{"formula": "Tl3PaS4 (thallium protactinium sulfide)", "sg": "I-43m", "case": "(110) facet", "xc": "HSE06, with the vacuum from r2SCAN+rVV10", "ionisation energy by HSE06 [eV]": 5.46, "electron affinity by HSE06 [eV]": 3.88}
{"formula": "TlCdAsS3(001) surface", "sg": "Cmce", "xc": "HSE06, with the vacuum from r2SCAN+rVV10", "ionisation energy by HSE06 [eV]": 4.93, "electron affinity by HSE06 at the most stable face [eV]": 2.53}
{"formula": "TlPb2O2Br(100) surface", "sg": "P21/m", "xc": "HSE06, with the vacuum from r2SCAN+rVV10", "ionisation energy by HSE06 [eV]": 4.84, "electron affinity by HSE06 at the most stable face [eV]": 2.59}
{"formula": "chalcopyrite zinc silicon arsenide(110) surface", "sg": "I-42d", "xc": "HSE06, with the vacuum from r2SCAN+rVV10", "ionisation energy by HSE06 [eV]": 5.38, "electron affinity by HSE06 at the most stable face [eV]": 3.68}
{"formula": "ZnInIO6(0001) surface", "sg": "P312", "xc": "HSE06, with the vacuum from r2SCAN+rVV10", "ionisation energy by HSE06 [eV]": 9.45, "electron affinity by HSE06 [eV]": 7.05}
{"formula": "ordered Ga0.5Al0.5P(100) surface", "sg": "P-4m2", "xc": "HSE06, with the vacuum from r2SCAN+rVV10", "ionisation energy by HSE06 [eV]": 5.98, "electron affinity by HSE06 [eV]": 3.68}
{"formula": "double perovskite Ba2CdTeO6(110) surface", "case": "against: water", "xc": "HSE06, with the vacuum from r2SCAN+rVV10", "ionisation energy by HSE06 [eV]": 7.10, "electron affinity by HSE06 [eV]": 4.12}
{"formula": "TlYS2 (thallium yttrium sulfide)", "sg": "R-3m", "case": "(10-14) facet", "xc": "HSE06, with the vacuum from r2SCAN+rVV10", "ionisation energy by HSE06 [eV]": 4.47, "electron affinity by HSE06 [eV]": 2.42}
{"formula": "TlAl4P3S2", "sg": "P-4m2", "case": "(001) surface", "xc": "HSE06, with the vacuum from r2SCAN+rVV10", "ionisation energy by HSE06 [eV]": 4.41, "electron affinity by HSE06 at the most stable face [eV]": 2.07}
{"formula": "beta-copper(I) tetraiodomercurate(II)", "case": "(101) facet", "xc": "HSE06, with the vacuum from r2SCAN+rVV10", "ionisation energy by HSE06 [eV]": 5.91, "electron affinity by HSE06 at the most stable face [eV]": 4.05}
{"formula": "Ra2ZnAs2 (radium zinc arsenide)", "sg": "Ibam", "case": "(100) facet", "xc": "HSE06, with the vacuum from r2SCAN+rVV10", "ionisation energy by HSE06 [eV]": 2.68, "electron affinity by HSE06 [eV]": 1.44}
{"formula": "CaPbGe2Cl14(0001) surface", "sg": "P-31c", "xc": "HSE06, with the vacuum from r2SCAN+rVV10", "ionisation energy by HSE06 [eV]": 9.06, "electron affinity by HSE06 at the most stable face [eV]": 6.00}
{"formula": "LuInF6 (lutetium indium fluoride)", "sg": "R-3", "case": "(01-12) facet, against: GaAs", "xc": "HSE06, with the vacuum from r2SCAN+rVV10", "ionisation energy by HSE06 [eV]": 10.56, "electron affinity by HSE06 [eV]": 2.69}
{"formula": "copper aluminum disulfide (CuAlS2)", "sg": "Pmc21", "case": "(010) facet, against: water", "xc": "HSE06, with the vacuum from r2SCAN+rVV10", "ionisation energy by HSE06 [eV]": 5.81, "electron affinity by HSE06 [eV]": 2.70}
{"formula": "Tl2Cu2SiS4", "sg": "Ccce", "case": "(010) surface", "xc": "HSE06, with the vacuum from r2SCAN+rVV10", "ionisation energy by HSE06 [eV]": 4.09, "electron affinity by HSE06 at the most stable face [eV]": 2.38}
{"formula": "LiBiOCl2", "sg": "P4/nmm", "case": "(001) surface", "xc": "HSE06, with the vacuum from r2SCAN+rVV10", "ionisation energy by HSE06 [eV]": 7.97, "electron affinity by HSE06 at the most stable face [eV]": 4.26}
{"formula": "K2Sn2S5", "sg": "C2/c", "case": "(110) surface", "xc": "HSE06, with the vacuum from r2SCAN+rVV10", "ionisation energy by HSE06 [eV]": 5.54, "electron affinity by HSE06 at the most stable face [eV]": 3.00}
{"formula": "Tl3OBr(10-10) surface", "sg": "P63/mmc", "xc": "HSE06, with the vacuum from r2SCAN+rVV10", "ionisation energy by HSE06 [eV]": 5.03, "electron affinity by HSE06 at the most stable face [eV]": 3.25}
{"formula": "SrPb2O2Cl2(001) surface", "sg": "C2/m", "xc": "HSE06, with the vacuum from r2SCAN+rVV10", "ionisation energy by HSE06 [eV]": 6.40, "electron affinity by HSE06 at the most stable face [eV]": 3.08}
{"formula": "copper tungsten sulfide (Cu2WS4)", "sg": "P-42m", "case": "(001) facet", "xc": "HSE06, with the vacuum from r2SCAN+rVV10", "ionisation energy by HSE06 [eV]": 6.27, "electron affinity by HSE06 at the most stable face [eV]": 4.17}
{"formula": "CuBr-IV", "sg": "P4/nmm", "case": "(001) surface", "xc": "HSE06, with the vacuum from r2SCAN+rVV10", "ionisation energy by HSE06 [eV]": 6.17, "electron affinity by HSE06 [eV]": 3.63}
{"formula": "ThTeO4", "sg": "Pca21", "case": "(010) surface", "xc": "HSE06, with the vacuum from r2SCAN+rVV10", "ionisation energy by HSE06 [eV]": 5.56, "electron affinity by HSE06 [eV]": 1.48}
{"formula": "Pb2OS", "sg": "P4/nmm", "case": "(001) surface", "xc": "HSE06, with the vacuum from r2SCAN+rVV10", "ionisation energy by HSE06 [eV]": 4.68, "electron affinity by HSE06 at the most stable face [eV]": 2.66}
{"formula": "NbWO5Br", "sg": "P21", "case": "(001) surface", "xc": "HSE06, with the vacuum from r2SCAN", "ionisation energy by HSE06 [eV]": 8.04, "electron affinity by HSE06 [eV]": 5.26}
{"formula": "Pb2GeSiO6", "sg": "P-31c", "case": "(0001) surface, against: CdTe", "xc": "HSE06, as a correction to r2SCAN+rVV10", "ionisation energy by HSE06 [eV]": 5.01, "electron affinity by HSE06 [eV]": 1.45}
{"formula": "TlGaSi3As4(001) surface", "sg": "C2/m", "xc": "HSE06, with the vacuum from r2SCAN+rVV10", "ionisation energy by HSE06 [eV]": 3.47, "electron affinity by HSE06 [eV]": 2.67}
{"formula": "PbCu2SiS4(0001) surface", "sg": "P3121", "case": "against: CdTe", "xc": "HSE06, with the vacuum from r2SCAN+rVV10", "ionisation energy by HSE06 [eV]": 5.20, "electron affinity by HSE06 [eV]": 2.90}
{"formula": "defect chalcopyrite ZnGa2Se4", "sg": "I-4", "case": "(100) surface", "xc": "HSE06, with the vacuum from r2SCAN+rVV10", "ionisation energy by HSE06 [eV]": 6.96, "electron affinity by HSE06 [eV]": 4.38}